First-principles data

We ran r²SCAN+SOC on rhombohedral Ti₄WV₃C₄ (R3m) and found that its electronic density of states near the Fermi level (within about 0.4 eV) is 0.767 states/eV per atom.
We ran optB88-vdW on HfPtS4 (P-3m1) (-1% biaxial strain in the (0001) plane) and found that its atomic volume is 20.6 A^3/atom.
When MgIn2GeO6 (R3) is calculated with PBEsol, the ΔEf is -1.90 eV per atom.
When orthorhombic Cu₂SiSe₂Te (Imm2) (lattice fixed to that of Cu₂GeSe₂Te) is calculated with optB88-vdW, the computed Eg is 0.00 eV.